monoclinic AuCsSe₃ (0 0 1) surface (C2/c, no. 15), 3.5 Å thick film by BLYP → electron affinity 2.36 eV
ScSbSe₂Te, S-on-Te substitution (S_{Te}) (next to 3 Sb) in a sheet, 1 of 6 replaced by r²SCAN (remark: doubtful) → electron affinity 3.98 eV
FrNbF6 (R-3), (11-20) surface, 4.1 Å film by HSEsol → electron affinity 3.33 eV
tetragonal CaRbCsCl₄ (1 0 0) surface (I4mm, no. 107), 8.0 Å thick film by GAM → electron affinity 1.50 eV